DFT (PBEsol) gives a Bi adatom on Hf(0001) a d(ad–Hf), shortest, most stable site of 2.98 Å, an adsorption height at the most stable site, measured from the clean surface's topmost atom of 2.37 Å, an unsigned Hirshfeld spin moment of the adatom in its ground-state adsorption site of 0.00 μ_B and a hcp-site energy referenced to the fcc site of -0.071 eV.